{"formula": "Ge2STe", "sg": "Cm", "case": "+1.5% (100) biaxial strain, out-of-plane dimension fixed", "xc": "HSE", "theoretical smallest direct gap [eV]": 1.174, "energy relative to the unstrained cell [meV/atom]": 3.590, "mean in-plane stress, positive in tension [GPa]": 1.663}
{"formula": "full-Heusler Ba2AuSb", "case": "+3% isotropic strain within the (001) plane", "xc": "rSCAN", "volume [Å³/atom]": 37}